[PBEsol] TiTaNi₂Al₂Si₂ (Pmm2): D(E) averaged from about 0.4 eV below to about 0.4 eV above EF = 0.694 states/eV per atom, G_VRH = 68.58 GPa, aggregate Young's modulus Y (VRH) = 179.1 GPa, maximum zone-centre vibrational frequency of the computational cell = 413.4 cm-1, Poisson's ratio (Voigt–Reuss–Hill average) = 0.306, speed of sound (longitudinal, polycrystalline) = 5.929 km s⁻¹
[r²SCAN+SOC] HfNbTi₃C₅ (R3m): D(E) averaged from about 0.4 eV below to about 0.4 eV above EF = 0.207 states/eV per atom
[PBEsol] ScAgGe (P-62m): D(E) averaged from about 0.4 eV below to about 0.4 eV above EF = 0.249 states/eV per atom
[vdW-DF3-opt2] SnSi₄Ge₅ (R3m): D(E) averaged from about 0.4 eV below to about 0.4 eV above EF = 0.077 states/eV per atom
[PBEsol] YPd₃Ga₄ (P4/mmm), silver incorporated on the palladium sublattice (8-fold site), doped with 8.33% silver: D(E) averaged from about 0.4 eV below to about 0.4 eV above EF = 0.462 states/eV per atom
[optB88-vdW] Ca₃CuGa₃Sn₂ (P-62m): D(E) averaged from about 0.4 eV below to about 0.4 eV above EF = 0.341 states/eV per atom
[PBEsol] Zr4FeRu3Co16 (P-43m): D(E) averaged from about 0.4 eV below to about 0.4 eV above EF = 1.299 states/eV per atom, DOS spin polarization near EF = -47.83 %, highest spin moment of any atom = 2.791 μB, E_mix (ref. ZrFeCo₄ and ZrRuCo₄, both F-43m) = 2.439 meV per atom
[HSE06] TiNi₄Au (F-43m), neutral gold vacancy defect, 24-atom supercell: D(E) averaged from about 0.4 eV below to about 0.4 eV above EF = 0.490 states/eV per atom